[r²SCAN] Ca4AsBiO (I4mm), on the lattice of Ca4AsSbO: mean distance to the nearest neighbour = 2.611 Å, mean distance from the Bi site to its 9 nearest neighbours = 3.295 Å
[r²SCAN] ordered Cd₀.₂₅Hg₀.₃₇₅Zn₀.₃₇₅Se (P3m1), at the lattice parameters of Cd₂Hg₃Zn₃S₈: mean distance to the nearest neighbour = 2.434 Å, mean distance from the Se site to its 4 nearest neighbours = 2.481 Å
[r²SCAN] B1 CaO, (111) biaxial strain, ε_∥ = +1.6%, ε_⊥ = 0: mean distance to the nearest neighbour = 2.423 Å, shortest distance from O to its first shell of neighbours = 2.423 Å, longest distance from O to its first shell of neighbours = 2.423 Å
[PBEsol] Ag5 Bi1 F8 (C2/m), at the lattice parameters of Ag₅InF₈: mean distance to the nearest neighbour = 2.284 Å, mean distance from the Bi site to its 6 nearest neighbours = 2.254 Å
[r²SCAN] CaNi2AgZn2 (P-3m1), on the lattice of CaAu2AgZn2: mean distance to the nearest neighbour = 2.632 Å, mean distance from the Ni site to its 10 nearest neighbours = 2.873 Å
[PBEsol] Mg1 Nb2 Si2 (P4/mbm), at the lattice parameters of MgMo₂Si₂: mean distance to the nearest neighbour = 2.479 Å, mean distance from the Nb site to its 6 nearest neighbours = 2.553 Å
[r²SCAN] La1 N1 Zn1 (P4₂/mmc), at the lattice parameters of LaNiN: mean distance to the nearest neighbour = 2.092 Å, mean distance from the Zn site to its 2 nearest neighbours = 1.845 Å
[r²SCAN] Cu1 O3 Sr2 (Immm), (010) biaxial strain, ε_∥ = +2%, ε_⊥ = 0: mean distance to the nearest neighbour = 2.169 Å, shortest distance from Cu to its first shell of neighbours = 1.965 Å, longest distance from Cu to its first shell of neighbours = 1.967 Å